Calculated properties

PBEsol on HSE06 geometries run on HfZrO4 (Pc), Si on Hf's site, polar orthorhombic phase, Hf and Zr in alternate (001) planes, charge +1, spin 1/2, about C1 symmetry, nucleus: Zr with 7 O at 2.03 to 2.27 Å, 3.73 Å from the atom with the most spin (remark: the isotropic part lacks core polarization) finished: anisotropic component (A∥ − A_iso)/2 of the ⁹¹Zr hyperfine tensor = -0.46 MHz
PBEsol on HSE06 geometries run on monoclinic zirconium(IV) oxide (P21/c), As_Zr defect, charge -2, spin 1/2, about C1 symmetry, nucleus: Zr with 7 O at 2.06 to 2.28 Å, 3.16 Å from the atom with the most spin (remark: this charge is never the stable one; the isotropic part lacks core polarization) finished: anisotropic component (A∥ − A_iso)/2 of the ⁹¹Zr hyperfine tensor = 0.79 MHz
DD-PBE0 on HSE06 geometries run on ZrSiO4 (I41/amd), vacancy of Zr, charge -3, spin 1/2, about Cs symmetry, nucleus: Zr with 8 O at 2.13 to 2.28 Å, 4.59 Å from the atom with the most spin (remark: this charge is never the stable one; the state is in doubt; the isotropic part lacks core polarization) finished: anisotropic component (A∥ − A_iso)/2 of the ⁹¹Zr hyperfine tensor = -0.03 MHz